| Crystal | Space group | Functional | Result |
|---|---|---|---|
| CoMn5(PO4)6 | P1 | r²SCAN+U | electron DOS mass mde 2.4 m₀; electron effective density of states (Nc) at 300 K 9.3e+19 per cm³; E(next same-spin CB) − E(lowest CB) 0.03 eV; absolute energy difference between the majority- and minority-spin conduction band edges 0.35 eV; hole effective mass mh* 4.1 m₀; hole DOS effective mass 4.3 m₀ |
| Rb3TaTe4 | I-43m | r²SCAN+rVV10 | electron DOS mass mde 1.5 m₀; electron effective density of states (Nc) at 300 K 4.4e+19 per cm³; splitting between the lowest and second-lowest conduction bands 0.00 eV; hole effective mass mh* 0.99 m₀; hole DOS effective mass 2.0 m₀; Nv at 300 K 7.2e+19 per cm³ |